Calculations on Zr5CoRhIn (P4/mmm) with r²SCAN yield a density of 7.69 g/cm³, an energy above competing phases of 80 meV/atom, a cohesive energy of 5.48 eV/atom and a states at Fermi level of 0.81 per eV per atom.

With r2SCAN+rVV10, we obtain for Mo2Se3S4 (C2) a density of 4.43 g/cm³, an energy above competing phases of 38 meV/atom and a cohesive energy of 4.21 eV/atom.

Calculations on zirconium(III) chloride (P63/mcm) with r2SCAN+D3 yield a density of 3.10 g/cm³ and an energy above competing phases of 6 meV/atom. When ZrCl3 (phase not stated) is measured, the density is 3 g/cm³ (291 K).

Calculations on Fe2GaV3O12 (Cmcm) with r2SCAN+U yield a density of 4.12 g/cm³ and an energy above competing phases of 6 meV/atom.